Compound, Space group, System, Functional, Electronic density of states near the Fermi level (within about 0.4 eV) [states/eV per atom]
palladium gold tin antimonide (Pd3AuSn2Sb6), "R-3, rhombohedral", "neutral Sb-on-Sn antisite defect (SbSn), cell size N_atoms = 24", HSE06 hybrid DFT, 0.342
lanthanum palladium phosphide (La2Pd5P2), "P4/mmm, tetragonal", "neutral P self-interstitial (P_{i}), cell size N_atoms = 36", DFT (PBEsol), 0.327